DFT results

We ran PBEsol on r²SCAN geometries on La diffusing by the vacancy mechanism in Ni₂Si (No. 62) (substitutional on the Ni site, paired with a Ni vacancy, b < a < c setting) (remark: the same calculation in r2SCAN missed its lab check; the whole cell distorts, so it may depend on the cell's size) and found that its Q at fixed vacancy concentration is 0.85 eV.